## trigonal FeLa3O6 (P3m1, trigonal)
SevenNet-l3i5 (machine-learned potential) results
minimum optical phonon frequency ω_min at the Γ point (imaginary modes negative): -106.6 cm⁻¹

## rhombohedral C5PbSi4 (R3m, rhombohedral), -3.6% biaxial (0001) strain at constant perpendicular cell length
PET-OMat-S (machine-learned potential) results
minimum optical phonon frequency ω_min at the Γ point (imaginary modes negative): 66.61 cm⁻¹

## trigonal ordered In0.5Al0.5N (P3m1, trigonal), +1.5% biaxial (0001) strain at constant perpendicular cell length
DFT-PBE results
minimum optical phonon frequency ω_min at the Γ point (imaginary modes negative): 147.5 cm⁻¹

## CuAu-ordered GaAs0.5Sb0.5 (P-4m2, tetragonal), +2.4% biaxial (001) strain at constant perpendicular cell length
DFT-PBEsol results
minimum optical phonon frequency ω_min at the Γ point (imaginary modes negative): 63.09 cm⁻¹

## ScAl3O6 (Pm)
MACE-MPA-0 (machine-learned potential) results
minimum optical phonon frequency ω_min at the Γ point (imaginary modes negative): 114.6 cm⁻¹

## orthorhombic HfSi4Ta3 (Pmm2, orthorhombic)
PET-MAD-S 1.6 (machine-learned potential) results
remark: doubtful: it relaxed to a cell whose proportions differ from the given one's by over 8%
minimum optical phonon frequency ω_min at the Γ point (imaginary modes negative): -80.23 cm⁻¹

## wurtzite ZnS (P63mc), +2.25% uniaxial strain along [0001], other dimensions held
Stillinger-Weber (force field) results
minimum optical phonon frequency ω_min at the Γ point (imaginary modes negative): 87.06 cm⁻¹

## tetragonal Ge2NaO6Y (P4/mmm, tetragonal)
SevenNet-l3i5 (machine-learned potential) results
minimum optical phonon frequency ω_min at the Γ point (imaginary modes negative): 58.03 cm⁻¹